First-principles data

Ca4PdAu2 in R-3m
functional: r2SCAN meta-GGA
free-carrier plasma frequency: 3.50 eV
RMS Fermi velocity: 4.39 ×10⁵ m/s
figure of merit ρ_0λ: 20.3 ×10⁻¹⁶ Ω m²
plasma frequency along the direction where it is lowest: 3.49 eV
largest intraband plasma frequency: 3.52 eV
ρ × λ (best axis): 19.4 ×10⁻¹⁶ Ω m²